At the linear response in PBEsol level, MgCu3H (Pm-3m) shows a λ of 0.84. According to linear response in r2SCAN, TiNb₂B (Pmmn) (spin-orbit: if heavy) has a λ of 0.95. At the linear response in r2SCAN level, Al₂B₃ (R3̄m) shows a λ of 0.49. According to linear response in r2SCAN, Y₂AgSi₃ (P6̄m2) (spin-orbit: if heavy) has a λ of 0.54. At the linear response in PBEsol level, TiNb₂C₃ (P3̄m1) shows a λ of 0.59. At the linear response in r2SCAN level, V₄C₂P (Cmcm) (spin-orbit: if heavy) shows a λ of 0.60. At the linear response in r2SCAN level, Ti4ZnSi2B4 (Cmmm) shows a λ of 0.33. According to linear response in r2SCAN, LiTiAlB6 (P6mm) (spin-orbit: if heavy) has a λ of 0.45. According to linear response in r2SCAN, NaMgB₄ (P6/mmm) (spin-orbit: if heavy) has a λ of 0.75. According to linear response in PBEsol, Nb₆NiAl (Pm3̄) has a λ of 2.58. According to linear response in PBEsol, Pd₆PH₃ (P4mm) has a λ of 0.40. According to linear response in r2SCAN, Li6RhH8 (Fm-3m) has a λ of 0.30. At the linear response in r2SCAN level, ScZrTc3Ru (P63mc) (spin-orbit: if heavy) shows a λ of 0.61. According to linear response in r2SCAN, ZrNb2SnH6 (I4/mmm) has a λ of 0.72. At the linear response in r2SCAN level, Sr4CdSi7 (Fmm2) shows a λ of 0.86. At the linear response in r2SCAN level, Pd₃H₂ (R3̄c) (spin-orbit: if heavy) shows a λ of 0.42. According to linear response in r2SCAN, Mg₄In (I4/m) has a λ of 0.36. According to linear response in r2SCAN, TbAl2Ge2 (P-3m1) has a λ of 0.32. At the linear response in r2SCAN level, C40 titanium disilicide shows a λ of 0.34. At the linear response in r2SCAN level, MgAl₃ (P3m1) (spin-orbit: if heavy) shows a λ of 0.53. According to linear response in PBEsol, Sc₄Tc₃Ni (Im3̄m) has a λ of 1.07. At the linear response in r2SCAN level, Li₂CoSi₃ (P6₃/mmc) (spin-orbit: if heavy) shows a λ of 0.39. According to linear response in r2SCAN, TiVC₂ (R3̄m) (spin-orbit: if heavy) has a λ of 0.57. According to linear response in r2SCAN, HoMgRuH₆ (F4̄3m) has a λ of 1.30.